Simulation summary

Ag2ZnGeSe2S2 (C2); LDA; maximum zone-centre phonon frequency ω_max of the modelled cell: 356.7 cm⁻¹
SnGeC2 (Cmmm); GGA-PBEsol; maximum zone-centre phonon frequency ω_max of the modelled cell: 763.6 cm⁻¹; mixing enthalpy with respect to P42/mnm GeC and P42/mnm SnC: 35.58 meV per atom
Ba-Y-Li compound BaYLi2 (P4/mmm); SevenNet-l3i5 (machine-learned potential); maximum zone-centre phonon frequency ω_max of the modelled cell: 253.5 cm⁻¹
Rb3KCu4O4 (Imm2); HSE06; maximum zone-centre phonon frequency ω_max of the modelled cell: 620.0 cm⁻¹; mixing enthalpy with respect to Cmcm KCuO and Cmcm RbCuO: 3.678 meV per atom
MgS (F-43m); CHGNet 0.3.0 (machine-learned potential); maximum zone-centre phonon frequency ω_max of the modelled cell: 230.6 cm⁻¹
FrCsRb2Pt2H4 (Amm2); HSE06; maximum zone-centre phonon frequency ω_max of the modelled cell: 1964 cm⁻¹; mixing enthalpy with respect to Amm2 Fr3CsPt2H4 and Amm2 CsRb3Pt2H4: 3.156 meV per atom
NiCN2 (R-3m), -4.5% biaxial strain parallel to (0001), zero out-of-plane strain; MACE-MPA-0 (machine-learned potential); maximum zone-centre phonon frequency ω_max of the modelled cell: 1981 cm⁻¹; elastic strain energy: 30.20 meV per atom; mean in-plane normal stress in the tension-positive convention: -11.89 GPa
Ga2TeS (C2/m); HSE06+D3; maximum zone-centre phonon frequency ω_max of the modelled cell: 337.2 cm⁻¹
scandium nitride ScN (P4_2/mnm); r²SCAN; maximum zone-centre phonon frequency ω_max of the modelled cell: 668.9 cm⁻¹
copper silver indium sulfide CuAgIn2S4 (I-4); GGA-PBEsol; maximum zone-centre phonon frequency ω_max of the modelled cell: 315.4 cm⁻¹; mixing enthalpy with respect to I-42d CuInS2 and I-42d AgInS2: 3.917 meV per atom
calcium magnesium nitride CaMg2N2 (P-3m1); r²SCAN; maximum zone-centre phonon frequency ω_max of the modelled cell: 542.4 cm⁻¹
cubic BaF2; PET-MAD-S 1.6+D3(BJ) (machine-learned potential); maximum zone-centre phonon frequency ω_max of the modelled cell: 320.6 cm⁻¹
InAl3P2As2 (Cmm2); GGA-PBEsol; maximum zone-centre phonon frequency ω_max of the modelled cell: 407.1 cm⁻¹
RaPH (R3m); GGA-PBEsol (remark: doubtful: two programs disagree under PBEsol); maximum zone-centre phonon frequency ω_max of the modelled cell: 2114 cm⁻¹
KTlPdCl3Br (Pm); r²SCAN; maximum zone-centre phonon frequency ω_max of the modelled cell: 316.6 cm⁻¹; mixing enthalpy with respect to Amm2 Tl2PdCl3Br and Amm2 K2PdCl3Br: 0.836 meV per atom
K2Mg2SbP (P4mm), 1/1 superlattice; r²SCAN; maximum zone-centre phonon frequency ω_max of the modelled cell: 307.5 cm⁻¹